{"formula": "Ge4C", "sg": "C2/m, monoclinic", "xc": "PBEsol", "lowest optical phonon frequency at Γ (imaginary shown as negative) [cm^-1]": 59.80}
{"formula": "TiVGe", "sg": "Pnma, orthorhombic", "xc": "PET-MAD-S 1.6 (machine-learned potential)", "lowest optical phonon frequency at Γ (imaginary shown as negative) [cm^-1]": 92.48}
{"formula": "RhTeBr", "sg": "P2_1/m, monoclinic", "xc": "rVV10", "lowest optical phonon frequency at Γ (imaginary shown as negative) [cm^-1]": 65.96}
{"formula": "BaCuSn3", "sg": "I4mm, tetragonal", "xc": "MACE-MPA-0 (machine-learned potential)", "lowest optical phonon frequency at Γ (imaginary shown as negative) [cm^-1]": 57.89}
{"formula": "La6P5S", "sg": "C2/m, monoclinic", "xc": "MACE-MPA-0 (machine-learned potential)", "lowest optical phonon frequency at Γ (imaginary shown as negative) [cm^-1]": 88.05}
{"formula": "Th2Pd2In", "sg": "P4/mbm, tetragonal", "xc": "PBEsol", "lowest optical phonon frequency at Γ (imaginary shown as negative) [cm^-1]": 64.10}
{"formula": "TiNb2Cu", "sg": "P4mm, tetragonal", "xc": "PBEsol", "lowest optical phonon frequency at Γ (imaginary shown as negative) [cm^-1]": 129.5}
{"formula": "SrGeOSe2", "sg": "P2_12_12_1, orthorhombic", "xc": "PBEsol", "lowest optical phonon frequency at Γ (imaginary shown as negative) [cm^-1]": 25.11}